First-principles data

[LAK on r2SCAN geometries] a-InGaZnO (In:Ga:Zn = 1:3:6), H atom (neighbours Zn at 1.76 Å (which has 3 O), Zn at 1.80 Å (4 O); nearest O at 2.22 and 2.30 Å) with the most spin in its sphere at interstitial H (charge 0; as H on metal; nearest metals Zn at 1.8 Å, Zn at 1.8 Å, Ga at 2.4 Å, Ga at 2.7 Å and Zn at 3.0 Å) (remark: a learned potential made the glass; the structure isn't a minimum in HSE06; this form is never the stable one in HSE06): A_iso(¹H) = 818 MHz, smallest-magnitude eigenvalue of the ¹H hyperfine matrix = 817 MHz, principal hyperfine parameter A_ii of ¹H (second largest in magnitude) = 818 MHz, ¹H hyperfine coupling tensor principal component (largest in magnitude) = 819 MHz
[LC-ωPBE] dangling bond on an N atom bonded to two Si, near the Si₄O₅N₂–Si(001) interface, 3.7 Å into the amorphous Si4O5N2 from interface 2, total charge 0, reaction: N• + H2 → N-H + H (remark: one path at one site in one model; not checked against measurements): E_FS relative to neutral DB + H₂(g) = -0.59 eV, ΔE_rxn (separated reactants → separated products) = -0.69 eV
[DFT-HSE06] tetragonal rutile tin(IV) oxide, pair made of a F-for-O substitution and a N-for-O substitution, energetically preferred configuration in each charge state (remark: the supercell may bias an open shell's anisotropy; not checked against measurements): lowest principal value of the defect elastic dipole, q = +1, Fermi energy at the valence-band maximum (expansion positive) = -2.4 eV, elastic dipole tensor, middle principal component, q = +1, E_F at VBM, positive if the defect expands the lattice = 6.8 eV, P_1 in the +1 charge state for E_F = E_v (elastic dipole principal values ordered P_1 ≥ P_2 ≥ P_3, positive for dilatation of the crystal) = 11.0 eV
[ωB97M-V//ωB97X-D3(BJ)] the gas-phase addition MoO2(acac)2 + H2O → MoO(acac)2(OH)2, acac: acetylacetonate: Eckart tunneling correction factor for the highest transition state at 100 °C = 3.8, Eckart tunneling correction factor for the highest transition state at 200 °C = 2.2, Eckart tunneling correction factor for the highest transition state at 300 °C = 1.7, Eckart tunneling correction factor for the highest transition state at 400 °C = 1.5
[r2SCAN+rVV10] amorphous Al2O3 with 7.2 OH per nm², reaction MoCp2H2 → MoH(C5H5)2* + H* (MoCp2H2 = bis(cyclopentadienyl)dihydridomolybdenum), 1.11 nm² cell (remark: one patch of a glass that a learned potential made; the slab has a lower form): Bader partial charge on the reacting O atom in the transition-state structure = -1.49 e, Bader partial charge on the reacting Al atom in the transition-state structure = 2.55 e, Bader partial charge on the reacting Mo atom in the transition-state structure = 1.45 e, Bader partial charge on the reacting H atom in the transition-state structure = -0.73 e
[r2SCAN with semicore states] amorphous In-Ga-Zn oxide (In:Ga:Zn = 2:2:1), In atom (bonded to 5 O at 2.07 to 2.28 Å), defect-free, quenched sample 2 (remark: such values missed their lab check, which had only other elements; a learned potential made the glass; the sign means little, as η is near 1): nuclear quadrupole interaction constant C_Q(¹¹⁵In) = 264 MHz
[r2SCAN ΔSCF on r2SCAN+rVV10 geometries] bare a-InGaZnO₄, surface Zn atom (bonded to 3 O, and to O of the adsorbate; 1.6 Å below the adsorbate-free surface's top heavy atom) beside intact adsorbed EtOH, at a coverage of 0.86/nm² (remark: its lab check passed, but had no case like this; one small patch, and a learned potential made the glass): XPS chemical shift of Zn 2p3/2 from the substrate component = 0.33 eV, Zn 2p3/2 CLS in the initial-state approximation, relative to the substrate peak = 0.13 eV, final-state relaxation term in BE(Zn 2p3/2) − BE(substrate Zn 2p3/2) = 0.20 eV
[PBEsol + Boltzmann transport with a constant relaxation time] LiPd2Sn in Fm-3m, r2SCAN structure (remark: the same calculation in r2SCAN missed its lab check on Hall coefficients for a constant mean free path; the lattice has imaginary phonons at 295 K in one or more functionals): ordinary Hall effect (OHE) coefficient at 295 K (weak field, negative for electrons) = 0.248 ×10⁻¹⁰ m³/C
[rev-vdW-DF2//r2SCAN+rVV10] bulk solid MgCl₂ in R-3m, etch reaction MgCl2(s) + TMEDA(g) → MgCl2(TMEDA)(g) (TMEDA = tetramethylethylenediamine) (remark: only r2SCAN+rVV10 has a lab check's verdict): net reaction energy per atom removed = 0.24 eV
[r2SCAN+rVV10] Si(001)-(2×1) with all other surface sites capped by Cl, reaction GeCl2(g) → GeCl2* (addition to dangling bonds; the Ge atom bridges the two sites) at the two atoms of one dimer (bare Ge and bare Ge), 2.36 nm² surface cell (remark: not checked against measurements): energy of reaction, from isolated reactants to product = -1.29 eV
[B3LYP-D4/C-PCM with no outer waters] [Pb(OH)₂(H₂O)₂] species in an aqueous medium, distorted seesaw, singlet: highest harmonic frequency = 3836 cm^-1
[DFT (LDA)] a stack of WSe2, MoSe2 and WSe2 (bottom to top) in AbA BcB AbA stacking, sites lettered from the bottom, anions in capitals, strained to a common lattice (remark: not checked against measurements): calculated E_g = 1.04 eV